{"formula": "isolated system of two neutral arsenic atoms", "case": "lowest electronic state found, relative to the separate atoms", "xc": "scalar-relativistic ωB97M-V", "remark": "not checked against measurements", "potential energy of interaction with the atoms 0.25 Å apart [eV]": 11020.5, "potential energy of interaction with the atoms 0.3 Å apart [eV]": 7181.1, "potential energy of interaction with the atoms 0.35 Å apart [eV]": 4759.4, "potential energy of interaction with the atoms 0.4 Å apart [eV]": 3309.4, "potential energy of interaction with the atoms 0.45 Å apart [eV]": 2375.7, "potential energy of interaction with the atoms 0.5 Å apart [eV]": 1727.2}